First-principles data

B3LYP-D4/C-PCM gives attack by HF2⁻(aq) on the SiON model cluster Si(NH2)(OH)2-OSiH3 with rupture of the Si–O bond (3 additional explicit H₂O, etchant at 1 mol L⁻¹, associative reaction path) (remark: this method missed its lab check; probably overstates the barrier, as another protonated group would leave first) an increase in Gibbs energy at 25 °C across the pair of points setting the barrier in ωB97M-V of 71.3 kJ/mol. binary-encounter-Bethe (BEB) theory on Hartree-Fock orbitals with an ωB97M-V threshold gives gaseous PtCl3 (name: platinum trichloride) (remark: not checked against measurements; Hartree-Fock's electronic state may differ from DFT's) a total ionisation cross section σ_ion for 100 eV electrons of 13.2 Å², a total ionisation cross section σ_ion for 200 eV electrons of 10.5 Å², a total ionisation cross section σ_ion for 500 eV electrons of 6.23 Å² and a total ionisation cross section σ_ion for 1000 eV electrons of 3.79 Å². HSE06 ΔSCF on r2SCAN geometries gives an O atom (of a hydroxyl; neighbours In at 2.13 Å (which has 6 O), In at 2.17 Å (6 O); H at 0.980 Å; 0.98 Å from the defect) at interstitial H (charge +1; as a hydroxyl; nearest metals Ga at 2.4 Å, In at 2.5 Å, Ga at 2.6 Å, In at 2.7 Å and Ga at 2.8 Å) in amorphous In-Ga-O with In:Ga = 1:2 (remark: a learned potential made the glass; without the cell's charged background, about 0.2 eV higher per unit of positive charge) an O 1s core-level binding energy shift relative to the O average in the defect-free film of 0.61 eV. optB88-vdW//rev-vdW-DF2 gives Al(CH3)3* + MoF6* → Al(CH3)3F* + MoF5* on Mo(110) (remark: this method puts whole depositions too far uphill; an adsorbed state has a lower form, perhaps behind a barrier) a ΔEr (each adsorbed species calculated separately) of -1.71 eV. r²SCAN gives a Zn atom (bonded to 4 O; 3.01 Å from the defect) at interstitial H (charge -1; as H on metal; nearest metals In at 1.8 Å, In at 1.9 Å, Zn at 2.8 Å, Zn at 3.0 Å and Zn at 3.3 Å) in amorphous InGaZnO4 with a low mass density of 5.24 g cm⁻³ (remark: not checked against measurements; a learned potential made the glass; usually not the lowest form at this charge; includes a lasting rearrangement of the glass; without the cell's charged background, about 0.2 eV higher per unit of positive charge; with the core hole its sign may differ) an initial-state contribution to the Zn 1s binding energy shift from the average over Zn atoms in the defect-free film of 0.30 eV and an initial-state Zn 1s core-level binding energy shift relative to the same atom in the defect-free structure of -0.05 eV. r2SCAN ΔSCF on r2SCAN+rVV10 geometries gives an Al atom (bonded to 2 C and Cl, and to 3 O of the surface) of intact adsorbed AlMe2Cl on clean α-Al2O3(0001) surface (surface concentration Γ = 0.73 nm⁻²) (remark: not checked against measurements) an Al 2p3/2 binding energy shift relative to Al bonded to 2 C and Cl in gas-phase AlMe2Cl of -0.38 eV, an initial-state part of the Al 2p3/2 shift (relative to Al bonded to 2 C and Cl in gaseous AlMe2Cl) of 0.97 eV and a final-state (screening) part of the Al 2p3/2 shift (relative to Al bonded to 2 C and Cl in gaseous AlMe2Cl) of -1.35 eV. r2SCAN ΔSCF on r2SCAN+rVV10 geometries predicts that an In atom (bonded to 3 C, and to O of the surface) of intact adsorbed InMe3 on α-cristobalite SiO2(101) with 4.9 Q³ silanols/nm² (surface concentration Γ = 0.61 nm⁻²) (remark: its lab check passed, but had no case like this; its calibration, in a metal, may not carry over) has a binding energy Eb of the indium 3d5/2 level with respect to the vacuum level of the surface without adsorbates (calibrated to one measured line) of 449.49 eV. HSE predicts that a Si atom (bonded to 2 Si at 2.35 Å and 2 Ge at 2.38 Å; 9.1 Å into the Si0.5Ge0.5 from the interface) in a stack of SiO2 on strained Si0.5Ge0.5(001) lattice-matched in plane to Si (remark: one small model of the interface; the alloy is an ordered stand-in) has a ground-state Si partial charge from intrinsic atomic orbitals of 0.05 e. GGA-PBEsol predicts that Al0.75Sc0.25N (wurtzite), Ga content 33.3% of cation sites (fully relaxed, single Al20Ga16Sc12N48 SQS) (remark: the same calculation in r2SCAN+rVV10 missed its lab check) has an optical dielectric constant normal to the c-axis of 5.60 and a high-frequency dielectric constant parallel to the c axis of 5.83. r2SCAN+rVV10 predicts that ZrCp(NMe2)3 adsorbed on bare Ti(0001) (coverage 0.84 per nm², intact) (remark: the slab's magnetism is unchecked; the slab's magnetism is probably much exaggerated; at best metastable, as a reacted form is lower in r2SCAN+rVV10) has a substrate deformation energy E_def,sub of 0.56 eV, an adsorbate distortion energy of 4.25 eV, an E_int between the deformed adsorbate and surface of -7.99 eV and a nonlocal dispersion component of E_ads of -0.92 eV. B2GP-PLYP-D3(BJ)//ωB97X-D3(BJ) gives the gas-phase dissociative electron attachment e⁻ + PH → P⁻ + H (remark: not checked against measurements) a 0 K thermochemical limit for the reaction of 2.33 eV. GGA-PBEsol predicts that monoclinic (P21/c) HfO2 with uncompensated vacancies on 1.56% of the O sites (clamped to the polar phase's (111) plane at +2% biaxial strain, in its own lowest orientation, Hf32O63 cell) (remark: not checked against measurements) has a mean static k value at fixed strain of 19.4, a strain-clamped static relative permittivity normal to the film, long axis at about 55° and twofold axis at about 55° to the normal, which lies in the obtuse angle of 20.2, an average high-frequency dielectric constant ε∞ of 5.30, a smallest principal value of εr^S (static) of 15.8, an intermediate principal static κ at fixed strain of 20.8 and a greatest principal value of the static relative permittivity tensor at zero strain change of 21.5.